DFT results

| Compound | Method | Remark | Result |
|---|---|---|---|
| isolated Cu adatom at a close-packed step edge of Al(100) | r²SCAN+rVV10 | this method missed its lab check on barriers | upper-terrace diffusion barrier (hopping) 1.046 eV; energy barrier for hops parallel to the step, at its lower edge 0.661 eV; barrier for adatom descent by rolling over the step edge, from the upper-edge site 1.211 eV; step-edge (Ehrlich–Schwoebel) barrier for interlayer hopping, descent saddle minus terrace saddle 0.140 eV; E_ex for descent of the step (from the upper edge) 0.637 eV; Ehrlich–Schwöbel barrier via atomic exchange (saddle-point energy at the step minus that on the terrace) -0.435 eV |
| isolated Rh adatom at a close-packed step edge of Mo(110) | PBEsol | the same calculation in r2SCAN+rVV10 missed its lab check on barriers | upper-terrace diffusion barrier (hopping) 0.724 eV; energy barrier for hops parallel to the step, at its lower edge 0.513 eV; barrier for adatom descent by rolling over the step edge, from the upper-edge site 1.176 eV; step-edge (Ehrlich–Schwoebel) barrier for interlayer hopping, descent saddle minus terrace saddle 0.702 eV; E_ex for descent of the step (from the upper edge) 0.958 eV; Ehrlich–Schwöbel barrier via atomic exchange (saddle-point energy at the step minus that on the terrace) 0.485 eV |
| isolated Ir adatom at a close-packed step edge of Rh(100) | r²SCAN+rVV10 | this method missed its lab check on barriers; the program warned about an electronic state; the slab's magnetism may be an artefact | upper-terrace diffusion barrier (hopping) 1.238 eV; energy barrier for hops parallel to the step, at its lower edge 0.918 eV; barrier for adatom descent by rolling over the step edge, from the upper-edge site 1.543 eV; step-edge (Ehrlich–Schwoebel) barrier for interlayer hopping, descent saddle minus terrace saddle 0.463 eV; E_ex for descent of the step (from the upper edge) 0.876 eV; Ehrlich–Schwöbel barrier via atomic exchange (saddle-point energy at the step minus that on the terrace) -0.204 eV |
| isolated Pt adatom at a close-packed step edge of Cu(100) | PBEsol | the same calculation in r2SCAN+rVV10 missed its lab check on barriers | upper-terrace diffusion barrier (hopping) 1.026 eV; energy barrier for hops parallel to the step, at its lower edge 0.513 eV; barrier for adatom descent by rolling over the step edge, from the upper-edge site 1.585 eV; step-edge (Ehrlich–Schwoebel) barrier for interlayer hopping, descent saddle minus terrace saddle 0.544 eV; E_ex for descent of the step (from the upper edge) 0.591 eV; Ehrlich–Schwöbel barrier via atomic exchange (saddle-point energy at the step minus that on the terrace) -0.450 eV |
| Re monomer at an A step, the kind with square microfacets, on Re(0001) | PBEsol | the same calculation in r2SCAN+rVV10 missed its lab check on barriers | upper-terrace diffusion barrier (hopping) 0.650 eV; energy barrier for hops parallel to the step, at its lower edge 1.128 eV; barrier for adatom descent by rolling over the step edge, from the upper-edge site 1.572 eV; step-edge (Ehrlich–Schwoebel) barrier for interlayer hopping, descent saddle minus terrace saddle 0.896 eV; E_ex for descent of the step (from the upper edge) 0.755 eV; Ehrlich–Schwöbel barrier via atomic exchange (saddle-point energy at the step minus that on the terrace) 0.080 eV |
| single Cu atom adsorbed at an A-type, square-microfaceted step of Ni(111) | r²SCAN+rVV10 | this method missed its lab check on barriers | upper-terrace diffusion barrier (hopping) 0.085 eV; energy barrier for hops parallel to the step, at its lower edge 0.370 eV; barrier for adatom descent by rolling over the step edge, from the upper-edge site 0.541 eV; step-edge (Ehrlich–Schwoebel) barrier for interlayer hopping, descent saddle minus terrace saddle 0.501 eV; E_ex for descent of the step (from the upper edge) 0.619 eV; Ehrlich–Schwöbel barrier via atomic exchange (saddle-point energy at the step minus that on the terrace) 0.579 eV |
| a single Ru adatom at a B step (with a triangular microfacet), with Sb in every third site of its edge, of Ru(0001) | PBEsol | the same calculation in r2SCAN+rVV10 missed its lab check on barriers; the adatom is metastable, as it's lower once it enters or rearranges the surface; it may sink or react before it hops; functionals disagree on its spin; the added element's arrangement is assumed | upper-terrace diffusion barrier (hopping) 0.935 eV; energy barrier for hops parallel to the step, at its lower edge 1.002 eV; barrier for adatom descent by rolling over the step edge, from the upper-edge site 0.887 eV; step-edge (Ehrlich–Schwoebel) barrier for interlayer hopping, descent saddle minus terrace saddle 0.449 eV; E_ex for descent of the step (from the upper edge) 0.564 eV; Ehrlich–Schwöbel barrier via atomic exchange (saddle-point energy at the step minus that on the terrace) 0.126 eV |
| a single Ir adatom at a B step (with a triangular microfacet), with Ge in every second site of its edge, of Ir(111) | RPBE | the same calculation in r2SCAN+rVV10 missed its lab check on barriers; the adatom is metastable, as it's lower once it enters or rearranges the surface; the added element's arrangement is assumed | upper-terrace diffusion barrier (hopping) 0.322 eV; energy barrier for hops parallel to the step, at its lower edge 0.882 eV; barrier for adatom descent by rolling over the step edge, from the upper-edge site 0.611 eV; step-edge (Ehrlich–Schwoebel) barrier for interlayer hopping, descent saddle minus terrace saddle -0.071 eV; E_ex for descent of the step (from the upper edge) 0.129 eV; Ehrlich–Schwöbel barrier via atomic exchange (saddle-point energy at the step minus that on the terrace) -0.553 eV |
| Ag adatom at a close-packed step edge on Ag(100) | r²SCAN+rVV10 | this method missed its lab check on barriers | upper-terrace diffusion barrier (hopping) 0.514 eV; energy barrier for hops parallel to the step, at its lower edge 0.316 eV; barrier for adatom descent by rolling over the step edge, from the upper-edge site 0.716 eV; step-edge (Ehrlich–Schwoebel) barrier for interlayer hopping, descent saddle minus terrace saddle 0.267 eV; E_ex for descent of the step (from the upper edge) 0.509 eV; Ehrlich–Schwöbel barrier via atomic exchange (saddle-point energy at the step minus that on the terrace) 0.060 eV |
| isolated Pd adatom at a close-packed step edge of W(110) | PBEsol | the same calculation in r2SCAN+rVV10 missed its lab check on barriers | upper-terrace diffusion barrier (hopping) 0.514 eV; energy barrier for hops parallel to the step, at its lower edge 0.351 eV; barrier for adatom descent by rolling over the step edge, from the upper-edge site 0.781 eV; step-edge (Ehrlich–Schwoebel) barrier for interlayer hopping, descent saddle minus terrace saddle 0.409 eV |